[SOGGA] tetragonal Ag2RbPS4 [I-42m], fixed Na2RbPS4 cell: lowest q = 0 optical phonon frequency ν_opt (minus sign if imaginary) = -27.44 cm^-1, one-third of the trace of the high-frequency dielectric tensor = 5.853, static refractive index n(0) averaged over directions = 2.419, extraordinary minus ordinary refractive index = -0.190
[DFT (r2SCAN)] tetragonal B2PAs [P-4m2]: lowest q = 0 optical phonon frequency ν_opt (minus sign if imaginary) = 261.2 cm^-1
[DFT-PBEsol] trigonal Mg3Pd4Zn2 [P-3m1]: lowest q = 0 optical phonon frequency ν_opt (minus sign if imaginary) = 69.17 cm^-1, basal-plane resistivity due to electron-phonon scattering at 300 K = 7.950 μΩ·cm, ρph(300 K) along c = 13.05 μΩ·cm, total EPC strength λ = 0.286, electron mean free path at 300 K = 17.05 nm
[DFT (r2SCAN)] orthorhombic BaCu2HfS4 [I222], uniaxial strain ∥ [100]: -1.2%: lowest q = 0 optical phonon frequency ν_opt (minus sign if imaginary) = 26.80 cm^-1, one-third of the trace of the high-frequency dielectric tensor = 5.914, static refractive index n(0) averaged over directions = 2.432
[DFT (r2SCAN)] LiGaS2 [I-42d]: lowest q = 0 optical phonon frequency ν_opt (minus sign if imaginary) = 122.3 cm^-1
[DFT (LDA)] cubic TiRuRhSn [F-43m]: lowest q = 0 optical phonon frequency ν_opt (minus sign if imaginary) = 131.1 cm^-1
[DFT (r2SCAN)] Hg2MgTe3 [Imm2]: lowest q = 0 optical phonon frequency ν_opt (minus sign if imaginary) = 21.71 cm^-1, mean κ_lat (T = 300 K) = 0.977 W/(m K), average κL at 300 K (isotopically pure) = 0.981 W/(m K)
[MEAM (force field)] Mn2Fe2Ni [I4mm], -0.5% uniaxial strain along [001]: lowest q = 0 optical phonon frequency ν_opt (minus sign if imaginary) = 94.89 cm^-1
[DFT-PBEsol] orthorhombic PdSn2 [Pnnm]: lowest q = 0 optical phonon frequency ν_opt (minus sign if imaginary) = 43.28 cm^-1, total EPC strength λ = 0.483, electron mean free path at 300 K = 7.530 nm
[PET-OMAD-S (machine-learned potential)] tetragonal MgCdSe2 [P4/mmm]: lowest q = 0 optical phonon frequency ν_opt (minus sign if imaginary) = 42.71 cm^-1
[PET-OMat-S (machine-learned potential)] tetragonal Sr4GeTe5 [I4/mmm]: lowest q = 0 optical phonon frequency ν_opt (minus sign if imaginary) = -124.0 cm^-1
[DFT-PBEsol] monoclinic scandium aluminate [P2_1/m]: lowest q = 0 optical phonon frequency ν_opt (minus sign if imaginary) = 121.7 cm^-1, one-third of the trace of the high-frequency dielectric tensor = 3.569, static refractive index n(0) averaged over directions = 1.889
[PET-OMAD-S (machine-learned potential)] orthorhombic Mg5SSe4 [Immm]: lowest q = 0 optical phonon frequency ν_opt (minus sign if imaginary) = 81.32 cm^-1, mean κ_lat (T = 300 K) = 5.760 W/(m K), average κL at 300 K (isotopically pure) = 5.848 W/(m K)
[PET-OMat-S (machine-learned potential)] ZnCdSe2 [Pmc21]: lowest q = 0 optical phonon frequency ν_opt (minus sign if imaginary) = 37.30 cm^-1
[DFT (r2SCAN)] Nb2Pd3 [Immm], -1.5% uniaxial strain along [010]: lowest q = 0 optical phonon frequency ν_opt (minus sign if imaginary) = 90.78 cm^-1
[hybrid DFT (HSE06)] monoclinic Ag2CdSiSSe3 [Cm], ε_biax = +1% in the (001) plane: lowest q = 0 optical phonon frequency ν_opt (minus sign if imaginary) = 36.31 cm^-1